DFT results

Formula  Space group  System  Theory  Remark  Result
IrSnTe  P21/c  on the lattice of IrSnSe  SevenNet-0+D3(BJ) (machine-learned potential)  -  lowest optical-branch frequency at the BZ center (negative for an imaginary mode) 42.64 cm-1
Sr2AgAuO4  C2/m, No. 12  -  MACE-MPA-0 (machine-learned potential)  -  lowest optical-branch frequency at the BZ center (negative for an imaginary mode) 63.15 cm-1
SrSnN2O8  C2/m, No. 12  -  r²SCAN+D3(BJ)-ATM  -  lowest optical-branch frequency at the BZ center (negative for an imaginary mode) -114.7 cm-1; average electronic part of the relative permittivity 3.210; static refractive index n(0) averaged over directions 1.792
wolframite nickel tungsten oxide  -  -0.75% (010) biaxial strain  PBEsol  not the ground state  lowest optical-branch frequency at the BZ center (negative for an imaginary mode) 99.18 cm-1